{"compound": "OTeTh", "space_group": "P4/nmm", "method": "HSEsol", "formation energy [eV atom⁻¹]": -2.87}
{"compound": "Cl6W", "space_group": "R-3", "expt.": "formation enthalpy -593.71 kJ/mol (α, single crystal, 298.15 K, solution calorimetry)", "method": "PBE0", "formation energy [eV atom⁻¹]": -0.89}
{"compound": "F4Sn", "space_group": "I4/mmm", "expt.": "formation enthalpy -1188 kJ/mol, or -2.463 eV/atom (298.15 K)", "method": "B3LYP", "formation energy [eV atom⁻¹]": -2.49}
{"compound": "olivine-type Cd2GeO4", "space_group": "Pnma", "method": "vdW-DF-cx", "formation energy [eV atom⁻¹]": -1.45}
{"compound": "K2Mo3O10", "space_group": "C2/c", "method": "r2SCAN+D4", "formation energy [eV atom⁻¹]": -2.22}
{"compound": "alpha-Fe2O3", "expt.": "formation enthalpy -824.2 kJ/mol (α, 298 K)", "method": "revPBE+D3", "formation energy [eV atom⁻¹]": -1.21}
{"compound": "S3Th2", "space_group": "Pnma", "expt.": "formation enthalpy -262 kcal/mol, or -2.272 eV/atom (298 K)", "method": "B3LYP", "formation energy [eV atom⁻¹]": -2.19}
{"compound": "anglesite (PbSO4)", "space_group": "Pnma", "expt.": "formation enthalpy -923.1 kJ/mol (298 K)", "method": "GGA-PBE", "formation energy [eV atom⁻¹]": -1.42}
{"compound": "GaSb-I", "expt.": "formation enthalpy -41.8 kJ/mol (298 K)", "method": "PET-OMat (a learned potential that was trained on PBE), at its own relaxed structure and not DFT's", "formation energy [eV atom⁻¹]": -0.14}
{"compound": "Rh2SnTi", "space_group": "I4/mmm", "method": "RPBE", "formation energy [eV atom⁻¹]": -0.70}
{"compound": "pseudowollastonite-type O3SiSr", "expt.": "formation enthalpy -1633.9 kJ/mol, or -3.3868 eV/atom (298 K)", "method": "HSE", "formation energy [eV atom⁻¹]": -3.13}
{"compound": "cotunnite-type PbBr2", "space_group": "Pnma", "expt.": "formation enthalpy -277.6 kJ/mol (298 K)", "method": "optB88-vdW", "formation energy [eV atom⁻¹]": -0.95}